Within DFT-PBE, zirconium titanate [Cmmm] (+1.5% uniaxial deformation along [001]) is found to have an energy relative to the unstrained structure of 2.621 meV per atom and a σ (uniaxial, tension positive) of 4.810 GPa.
NiSb3 [Im-3] (on the lattice of RhSb3) was studied in PET-OMat-S (machine-learned potential) (remark: without LO-TO splitting), where its maximum zone-center phonon frequency (no LO-TO splitting) equals 191 cm-1.
Within r2SCAN+rVV10, WMo3O8 [P-6m2] (+2% uniaxial strain along [1-100]) is found to have a calculated min. direct gap of 1.321 eV.
TaNbO5 [Cm] ((001) in-plane biaxial strain of -2.25%) was studied in DFT (r2SCAN), where its electron effective mass equals 0.84 m_0.
Within PET-OMAD-S (machine-learned potential), In3SbS3 [R3c] is found to have a polycrystalline shear modulus in the Voigt-Reuss-Hill approximation of 20.25 GPa, a Hill Young's modulus E_H of 52.85 GPa, a stiffness matrix element C11 of 79.77 GPa, a stiffness matrix element C12 of 24.98 GPa, a stiffness matrix element C13 of 33.27 GPa and a stiffness matrix element C33 of 64.18 GPa.
Within PBE0, SiGe5N8 [I-4] (biaxially strained by +1.5% in the (001) plane, cell otherwise fixed) is found to have a calculated min. direct gap of 4.106 eV.
Within DFT (r2SCAN), Fe2Au3 [I4/mmm] is found to have a magnetic moment per atom of 1.26 μ_B/atom.
Within PET-OMat-S (machine-learned potential), Hg3S2Te [P3m1] (on the lattice of Cd3S2Te) is found to have a stiffness matrix element C44 of 8.33 GPa, a Poisson's ratio (Voigt–Reuss–Hill average) of 0.387, a longitudinal wave velocity of the polycrystalline aggregate of 2.890 km s⁻¹, a polycrystalline shear wave velocity of 1.242 km s⁻¹ and an elastic-constant Debye temperature T_D of 135.5 K.
Within DFT-PBE, MgHfSi2O7 [C2] ((010) in-plane biaxial strain of +1.2%) is found to have an electron effective mass of 0.56 m_0.
Within LDA+U, MoNbTi2O8 [C2/m] (P = 4 GPa) is found to have a DOS within ~0.4 eV of E_F of 0.232 states/eV per atom, a DOS spin polarization near E_F of 16.52 % and a highest spin magnetic moment among all atomic sites of 1.761 μ_B.
PbCaZrSnO6 [F-43m] was studied in DFT-PBE, where its formation energy from the elements equals -2.23 eV/atom.
Pb4SnSe5 [I4/mmm] ((001) in-plane biaxial strain of +1%) was studied in DFT-PBE, where its volume equals 30.2 Å³ per atom.